r2SCAN meta-GGA predicts that an O atom (bonded to 1 Ga and 2 Zn; 3.46 Å from the defect) at an O vacancy holding two H (charge 0; as two H on metals; the missing O was bonded to 4 Zn; nearest metals Zn at 1.8 Å, Zn at 2.1 Å, Zn at 2.4 Å, Zn at 2.8 Å and Ga at 3.4 Å) in In-Ga-Zn oxide (amorphous, 1:3:6 metal atomic ratio) (remark: such values missed their lab check; a learned potential made the glass) has a C_Q (e²qQ/h) of ¹⁷O of 4.95 MHz and an EFG tensor asymmetry of 0.41.
LAK on r2SCAN geometries predicts that an O atom (bonded to 3 In and 1 Zn at 2.11 to 2.47 Å) in indium zinc oxide (amorphous, 2 In per 1 Zn) (defect-free, melt-quenched sample 8) (remark: such values missed their lab check; a learned potential made the glass) has a C_Q (e²qQ/h) of ¹⁷O of 2.40 MHz.